Simulation summary

compound & symmetry & theory & density of states within about 0.2 eV of the Fermi energy [states/eV per atom] \\
\hline
Mg4In3Ga & P4/mmm & LDA (VWN) & 0.362 \\